Ni-Ir-Ga compound Ni5Ir2Ga in Fmmm by r²SCAN -> interband part of Im ε(ω) at a photon energy of 3 eV 15, interband part of Im ε(ω) at a photon energy of 5 eV 5.7